First-principles data

## freestanding ZrO2 membrane with (011) faces and 8 cation layers, derived from the polar oIII polymorph (Pca2_1), polar axis ∥ c, 1×2 cell (76 Å²), F⁻ added on the (+) face and O→F substitution on the (−) face, 1 each per cell
r2SCAN+rVV10 results
remark: not checked against measurements; it may have no barrier to the lower form; only metastable
cation sublattice layer spacing L1–L2 (L1 at the positive face of the polarization P): 1.459 Å
cation sublattice layer spacing L2–L3 (L1 at the positive face of the polarization P): 1.954 Å
cation sublattice layer spacing L3–L4 (L1 at the positive face of the polarization P): 1.770 Å
cation sublattice layer spacing L4–L5 (L1 at the positive face of the polarization P): 1.849 Å
cation sublattice layer spacing L5–L6 (L1 at the positive face of the polarization P): 1.752 Å
cation sublattice layer spacing L6–L7 (L1 at the positive face of the polarization P): 1.956 Å

## freestanding HfO2 membrane with (010) faces and 6 cation layers, derived from the polar oIII polymorph (Pca2_1), polar c axis, coverage of 1 HCl per 26 Å² on each face
r2SCAN+rVV10 results
remark: not checked against measurements
interlayer spacing between cation layers 1 and 2 (numbered from the surface, averaged over both faces): 2.292 Å
interlayer spacing between cation layers 2 and 3 (numbered from the surface, averaged over both faces): 2.689 Å
interlayer spacing between cation layers 3 and 4 (numbered from the surface, averaged over both faces): 2.316 Å

## unsupported (110) nanosheet comprising 8 cationic layers of m-Hf0.5Zr0.5O2 (P21/c), alternating Hf/Zr layers, coverage of 3 H2O per 38 Å² surface cell on each side
r2SCAN+rVV10 results
remark: not checked against measurements; sensitive to the arrangement of H
cation sublattice layer spacing L1–L2 (L1 at the face with the higher vacuum level E_vac): 1.566 Å
cation sublattice layer spacing L2–L3 (L1 at the face with the higher vacuum level E_vac): 2.068 Å
cation sublattice layer spacing L3–L4 (L1 at the face with the higher vacuum level E_vac): 1.543 Å
cation sublattice layer spacing L4–L5 (L1 at the face with the higher vacuum level E_vac): 2.089 Å
cation sublattice layer spacing L5–L6 (L1 at the face with the higher vacuum level E_vac): 1.544 Å
cation sublattice layer spacing L6–L7 (L1 at the face with the higher vacuum level E_vac): 2.067 Å